First-principles data

InAlP2 (space group P-4m2) in which Ge replaces 3.12% of the Al atoms (3.4×10²⁰ cm⁻³), non-SOC calculation, ordered alloy host at its undoped r2SCAN lattice constants, periodic neutral impurity array; r2SCAN (remark: not checked against measurements); calculated mean energy of the majority-spin Ge s level in the gap (above the valence band edge) 1.55 eV; calculated bottom of the majority-spin Ge s level in the gap (above the valence band edge) 1.32 eV; calculated top of the majority-spin Ge s level in the gap (above the valence band edge) 1.63 eV; filling of the majority-spin Ge s level in the gap 95 %; share on Ge of the majority-spin Ge s level in the gap 28 %